{"formula": "Cs4H4S2TeSe", "sg": "Cm", "xc": "r²SCAN+D3(BJ)", "remark": "doubtful: it includes the strain energy of another functional's geometry", "excess enthalpy over a mechanical mixture of Pm Cs2H2SSe and Pm Cs2H2STe [meV atom⁻¹]": 1.379}